α-cristobalite SiO2(101) with 4.9 single silanols per nm², reaction Zn-O-H* + SiH(NMe2)3 → Zn-O-SiH(NMe2)2* + HNMe2 (next cycle's ligand exchange; following O-H* + ZnMe2 → O-ZnMe* + CH4 and then O-ZnMe* + H2O → O-Zn(OH)* + CH4; the grafted Zn is bonded to one O and one OH of the surface), 1.63 nm² cell | r²SCAN+rVV10 (remark: includes a rearrangement of the surface; other bonds change too; the reference surface relaxed to a lower form) | zero-point vibrational energy (ZPVE) correction to the adsorption energy prior to reaction -0.04 eV
the aqueous cleavage of the Mo-O bond of MoO2(OH)-OMoO2OH (a cluster model of MoO3) by oxalic acid, 3 further explicit waters, etchant at 1 mol/L, a path on which the metal first binds the new group | ωB97M-V/SMD//B3LYP-D4 (remark: this method missed its lab check; rough, as its top isn't a saddle; the metal has fewer neighbors than in many solids, so may react far more easily than its film; the metal may hold too few waters; ωB97M-V's barriers on metals are below measured ones; forms with a further bridge, which can be much lower, were left out) | activation free energy at 25 °C (largest rise from the reactants or any earlier minimum) 33.8 kJ/mol | lg(k/s⁻¹) per bond from Eyring theory at 25 °C and c(etchant) = 1 mol/L 6.9
oxidative addition of GeH4 to Rh(C2H4)2(acac) in the gas phase, giving RhH(C2H4)2(GeH3)(acac), acac: acetylacetonate | transition-state theory with Eckart tunneling on PW6B95-D3(BJ)//ωB97X-D3(BJ) (remark: the same calculation in ωB97M-V missed its lab check on rates; may be far slower at low pressure) | log10 of the high-pressure-limit rate constant (cm³ molecule⁻¹ s⁻¹) at 100 °C -19.6 | log10 of the high-pressure-limit rate constant (cm³ molecule⁻¹ s⁻¹) at 200 °C -18.3 | log10 of the high-pressure-limit rate constant (cm³ molecule⁻¹ s⁻¹) at 300 °C -17.5 | log10 of the high-pressure-limit rate constant (cm³ molecule⁻¹ s⁻¹) at 400 °C -16.9
H2 adsorbed on Ru/Si-terminated CsCl-type RuSi(110) precovered with 15.4 F per nm², surface cell area 0.97 nm² | rev-vdW-DF2 (remark: the surface itself rearranges; the layer rearranges into a lower form than its reference; an adsorbed state may be short-lived; the layer has a lower arrangement that the search missed; the search may have missed a lower arrangement of the layer; may include a further rebuilding of the surface; the layer is metastable) | shortest adsorbate-to-substrate H–Ru bond distance 1.74 Å | d(H–H) in the adsorbate 0.90 Å
amorphous In-Ga-Zn-O (In:Ga:Zn = 2:1:1), Ga atom (bonded to 4 O; 3.37 Å from the defect) at an O vacancy holding one H (charge +1; as H on metal; the missing O was bonded to 3 In and 1 Zn; nearest metals In at 2.0 Å, Zn at 2.0 Å, In at 2.3 Å, In at 2.4 Å and Ga at 3.2 Å) | LAK on r²SCAN geometries (remark: such values missed their lab check; a learned potential made the glass) | gallium-71 quadrupolar coupling C_Q 17.9 MHz
IM2 in aqueous HF2⁻/NH4⁺ cleavage of the Si–Ge bond of the SiGe model cluster SiH(GeH3)(OH)–GeH3, 3 further explicit waters, etchant at 1 mol/L, its parts already together, associative path; at this point: with the bond broken and a new group on the center | ωB97M-V/SMD//B3LYP-D4 | IAO atomic charge at the Si centre 1.29 e | IAO partial charge of the leaving germanium atom -0.33 e | Si-F Wiberg bond order (new bond) 0.60
fluorinated wurtzite ZnO(10-10) (F coverage 11.9 nm⁻²), surface Zn atom (bonded to 2 F and O, and to S of the adsorbate; 0.2 Å below the adsorbate-free surface's top heavy atom) beside intact adsorbed EtSH, surface coverage 0.75 nm⁻² | r²SCAN ΔSCF on r²SCAN+rVV10 geometries (remark: its lab check passed, but had no case like this; the surface is metastable, as it has a lower form; a bond of the surface opens) | Zn 2p3/2 binding energy shift relative to the substrate peak 0.84 eV | initial-state component of the Zn 2p3/2 binding energy shift with respect to the substrate line 0.30 eV | core-hole screening contribution to the Zn 2p3/2 BE shift relative to the substrate signal 0.54 eV
titanium boride TiB2 (space group P6/mmm, #191), Zr impurity, chemical potentials bounded by the elemental phases or spontaneous vacancy formation, competing compounds not considered | RPBE on r²SCAN geometries (remark: the same calculation in r2SCAN missed its lab check; may not be converged with the cell's size; this route is in doubt) | equilibrium activation energy for diffusion by the Ti vacancy mechanism, relative to its most stable site (Ti-rich limit) 11.04 eV | equilibrium Ea for Ti-vacancy-assisted diffusion from the ground-state site, B-rich 7.93 eV